Calculated properties

Q: What does binary-encounter-Bethe (BEB) theory on Hartree-Fock orbitals with an ωB97M-V threshold give for gaseous Ru(Me-amd) (name: (N,N'-dimethylacetamidinato)ruthenium) (remark: not checked against measurements; its ionization threshold is unsure; Hartree-Fock's electronic state may differ from DFT's; a ground state's spin is unsure)?
A: The electron-impact TICS at 50 eV is 20.8 Å², the electron-impact TICS at 70 eV is 21.8 Å², the electron-impact TICS at 100 eV is 21.3 Å², the electron-impact TICS at 200 eV is 17.0 Å², the electron-impact TICS at 500 eV is 10.1 Å² and the electron-impact TICS at 1000 eV is 6.11 Å².

Q: What does binary-encounter-Bethe (BEB) theory on Hartree-Fock orbitals with an ωB97M-V threshold give for gaseous ZrMeCl (name: chloro(methyl)zirconium) (remark: not checked against measurements; its ionization threshold is unsure; Hartree-Fock's electronic state may differ from DFT's; a ground state's spin is unsure)?
A: The electron-impact TICS at 50 eV is 11.4 Å², the electron-impact TICS at 70 eV is 11.6 Å², the electron-impact TICS at 100 eV is 11.0 Å², the electron-impact TICS at 200 eV is 8.43 Å², the electron-impact TICS at 500 eV is 4.82 Å² and the electron-impact TICS at 1000 eV is 2.90 Å².

Task: estimate the binary-encounter-Bethe (BEB) theory on Hartree-Fock orbitals with an ωB97M-V threshold result for gaseous InMe2(NC4H8) (name: dimethyl(pyrrolidino)indium) (remark: not checked against measurements).
Answer: electron-impact TICS at 50 eV 21.2 Å², electron-impact TICS at 70 eV 22.6 Å², electron-impact TICS at 100 eV 22.0 Å², electron-impact TICS at 200 eV 17.7 Å², electron-impact TICS at 500 eV 10.5 Å² and electron-impact TICS at 1000 eV 6.41 Å²

Task: estimate the binary-encounter-Bethe (BEB) theory on Hartree-Fock orbitals with an ωB97M-V threshold result for gaseous HfOI (name: iodooxohafnium) (remark: not checked against measurements; Hartree-Fock's electronic state may differ from DFT's).
Answer: electron-impact TICS at 50 eV 10.9 Å², electron-impact TICS at 70 eV 11.0 Å², electron-impact TICS at 100 eV 10.3 Å², electron-impact TICS at 200 eV 7.87 Å², electron-impact TICS at 500 eV 4.53 Å² and electron-impact TICS at 1000 eV 2.72 Å²

Task: estimate the binary-encounter-Bethe (BEB) theory on Hartree-Fock orbitals with an ωB97M-V threshold result for gaseous InMe(vinyl) (name: methyl(vinyl)indium) (remark: not checked against measurements).
Answer: electron-impact TICS at 50 eV 11.9 Å², electron-impact TICS at 70 eV 12.4 Å², electron-impact TICS at 100 eV 12.0 Å², electron-impact TICS at 200 eV 9.52 Å², electron-impact TICS at 500 eV 5.68 Å² and electron-impact TICS at 1000 eV 3.48 Å²

Q: What does binary-encounter-Bethe (BEB) theory on Hartree-Fock orbitals with an ωB97M-V threshold give for gaseous GeI (name: iodogermylidyne radical) (remark: not checked against measurements)?
A: The electron-impact TICS at 50 eV is 9.80 Å², the electron-impact TICS at 70 eV is 9.38 Å², the electron-impact TICS at 100 eV is 8.39 Å², the electron-impact TICS at 200 eV is 5.91 Å², the electron-impact TICS at 500 eV is 3.17 Å² and the electron-impact TICS at 1000 eV is 1.85 Å².

Q: What does binary-encounter-Bethe (BEB) theory on Hartree-Fock orbitals with an ωB97M-V threshold give for gaseous MoMe3 (name: trimethylmolybdenum) (remark: not checked against measurements; Hartree-Fock's electronic state may differ from DFT's)?
A: The electron-impact TICS at 50 eV is 14.1 Å², the electron-impact TICS at 70 eV is 14.8 Å², the electron-impact TICS at 100 eV is 14.2 Å², the electron-impact TICS at 200 eV is 11.2 Å², the electron-impact TICS at 500 eV is 6.51 Å² and the electron-impact TICS at 1000 eV is 3.93 Å².

Task: estimate the binary-encounter-Bethe (BEB) theory on Hartree-Fock orbitals with an ωB97M-V threshold result for gaseous Ta(OEt)2 (name: diethoxotantalum) (remark: not checked against measurements; Hartree-Fock's electronic state may differ from DFT's; a ground state's spin is unsure).
Answer: electron-impact TICS at 50 eV 17.7 Å², electron-impact TICS at 70 eV 18.8 Å², electron-impact TICS at 100 eV 18.3 Å², electron-impact TICS at 200 eV 14.7 Å², electron-impact TICS at 500 eV 8.74 Å² and electron-impact TICS at 1000 eV 5.33 Å²

Q: What does binary-encounter-Bethe (BEB) theory on Hartree-Fock orbitals with an ωB97M-V threshold give for gaseous SbEt2 (name: diethylantimony) (remark: not checked against measurements)?
A: The electron-impact TICS at 50 eV is 15.7 Å², the electron-impact TICS at 70 eV is 16.1 Å², the electron-impact TICS at 100 eV is 15.3 Å², the electron-impact TICS at 200 eV is 11.6 Å², the electron-impact TICS at 500 eV is 6.62 Å² and the electron-impact TICS at 1000 eV is 3.96 Å².

Task: estimate the binary-encounter-Bethe (BEB) theory on Hartree-Fock orbitals with an ωB97M-V threshold result for gaseous CoCp(N2) (name: (cyclopentadienyl)(dinitrogen)cobalt) (remark: not checked against measurements; Hartree-Fock's electronic state may differ from DFT's).
Answer: electron-impact TICS at 50 eV 15.2 Å², electron-impact TICS at 70 eV 16.5 Å², electron-impact TICS at 100 eV 16.6 Å², electron-impact TICS at 200 eV 14.0 Å², electron-impact TICS at 500 eV 8.70 Å² and electron-impact TICS at 1000 eV 5.43 Å²

Q: What does binary-encounter-Bethe (BEB) theory on Hartree-Fock orbitals with an ωB97M-V threshold give for gaseous RhCp(PH3) (name: (cyclopentadienyl)(phosphine)rhodium) (remark: not checked against measurements; Hartree-Fock's electronic state may differ from DFT's; a ground state's spin is unsure)?
A: The electron-impact TICS at 50 eV is 20.6 Å², the electron-impact TICS at 70 eV is 21.5 Å², the electron-impact TICS at 100 eV is 20.8 Å², the electron-impact TICS at 200 eV is 16.5 Å², the electron-impact TICS at 500 eV is 9.68 Å² and the electron-impact TICS at 1000 eV is 5.87 Å².

Task: estimate the binary-encounter-Bethe (BEB) theory on Hartree-Fock orbitals with an ωB97M-V threshold result for gaseous AlHPh (name: hydrido(phenyl)aluminium) (remark: not checked against measurements).
Answer: electron-impact TICS at 50 eV 15.8 Å², electron-impact TICS at 70 eV 16.3 Å², electron-impact TICS at 100 eV 15.6 Å², electron-impact TICS at 200 eV 12.0 Å², electron-impact TICS at 500 eV 6.90 Å² and electron-impact TICS at 1000 eV 4.15 Å²

Q: What does binary-encounter-Bethe (BEB) theory on Hartree-Fock orbitals with an ωB97M-V threshold give for gaseous Mo(acac)2 (name: bis(acetylacetonato)molybdenum) (remark: not checked against measurements; Hartree-Fock's electronic state may differ from DFT's)?
A: The electron-impact TICS at 50 eV is 30.0 Å², the electron-impact TICS at 70 eV is 32.5 Å², the electron-impact TICS at 100 eV is 32.4 Å², the electron-impact TICS at 200 eV is 26.6 Å², the electron-impact TICS at 500 eV is 16.0 Å² and the electron-impact TICS at 1000 eV is 9.81 Å².

Q: What does binary-encounter-Bethe (BEB) theory on Hartree-Fock orbitals with an ωB97M-V threshold give for gaseous ZnMe(NEtMe) (name: (ethylmethylamido)(methyl)zinc) (remark: not checked against measurements)?
A: The electron-impact TICS at 50 eV is 15.3 Å², the electron-impact TICS at 70 eV is 16.3 Å², the electron-impact TICS at 100 eV is 16.1 Å², the electron-impact TICS at 200 eV is 13.1 Å², the electron-impact TICS at 500 eV is 7.99 Å² and the electron-impact TICS at 1000 eV is 4.97 Å².

Q: What does binary-encounter-Bethe (BEB) theory on Hartree-Fock orbitals with an ωB97M-V threshold give for gaseous Pb(OH) (name: hydroxolead) (remark: not checked against measurements; too low, as an outer core shell is left out)?
A: The electron-impact TICS at 50 eV is 6.05 Å², the electron-impact TICS at 70 eV is 6.10 Å², the electron-impact TICS at 100 eV is 5.74 Å², the electron-impact TICS at 200 eV is 4.39 Å², the electron-impact TICS at 500 eV is 2.52 Å² and the electron-impact TICS at 1000 eV is 1.52 Å².

Q: What does binary-encounter-Bethe (BEB) theory on Hartree-Fock orbitals with an ωB97M-V threshold give for gaseous HfEt(NMe2)3 (name: tris(dimethylamido)(ethyl)hafnium) (remark: not checked against measurements; Hartree-Fock's electronic state may differ from DFT's)?
A: The electron-impact TICS at 50 eV is 31.0 Å², the electron-impact TICS at 70 eV is 33.1 Å², the electron-impact TICS at 100 eV is 32.3 Å², the electron-impact TICS at 200 eV is 25.7 Å², the electron-impact TICS at 500 eV is 15.1 Å² and the electron-impact TICS at 1000 eV is 9.15 Å².